First-principles data

* BiGa2O4 [I41/amd]: r²SCAN shear elastic modulus 34 GPa, Young's modulus 91 GPa
* Li2Zr3N4 (10-11) surface [R-3m]: r²SCAN surface energy 1.2 J/m2
* ordered MgSe0.5S0.5 [P-4m2], temperature: 450: r²SCAN c-axis lattice thermal conductivity at 450 K from the Boltzmann transport equation with r2SCAN 11.08 W/m·K
* KCu2SiS2F3 [P-4]: HSE theoretical electronic band gap 2.1 eV